O-covered TiN(111) (1 ML O in the sites the next N layer would occupy), 1/3 of the O carrying H, H2 adsorbed on a full inhibitor layer of trimethoxy(propyl)silane (bound by Si(nPr)(OMe)3 + H* → SiC5H13O2* + CH4O; 1.8 per nm²), 1.62 nm² cell, gas at 10 Pa / transition-state theory on r2SCAN+rVV10 (remark: this method missed its lab check on layers' densities and losses) / log10 of the fractional coverage of physisorbed or chemisorbed intact molecules in equilibrium with the gas at 250 °C, not counting reactions -7.5
monoclinic HfO2(-111) hydroxylated to 2.3 OH/nm² at terminal sites and 2.3 OH/nm² at bridging sites, HfCl4 adsorbed on a full inhibitor layer of aniline (bound by aniline + OH* → C6H6N* + H2O; 4.6 per nm²), less one molecule per cell,, 1.31 nm² cell, gas at 10 Pa / transition-state theory on r2SCAN+rVV10 (remark: not checked against measurements; with estimated vibrations) / log10 of the fractional coverage of physisorbed or chemisorbed intact molecules in equilibrium with the gas at 250 °C, not counting reactions -8.6
bare (110) face of tungsten, HfCl4 adsorbed on a full inhibitor layer of octylphosphonic acid (bound by OctPO3H2 → PC8H18O3* + ½ H2; 5.4 per nm²), less one molecule per cell,, 1.48 nm² cell, gas at 10 Pa / transition-state theory on r2SCAN+rVV10 (remark: not checked against measurements; the reference layer relaxed to a lower form; with estimated vibrations) / log10 of the fractional coverage of physisorbed or chemisorbed intact molecules in equilibrium with the gas at 250 °C, not counting reactions -9.7
bare Ru(0001), HfCl4 adsorbed on a full inhibitor layer of acetone (bound by acetone → C3H5O* + ½ H2; 4.4 per nm²), 1.57 nm² cell, gas at 10 Pa / transition-state theory on optB88-vdW//r2SCAN+rVV10 (remark: not checked against measurements; it binds more strongly between the inhibitors; rates may be too high at low temperature; the inhibitors move aside, over an unknown barrier; with estimated vibrations) / log10 of the fractional coverage of physisorbed or chemisorbed intact molecules in equilibrium with the gas at 250 °C, not counting reactions -6.3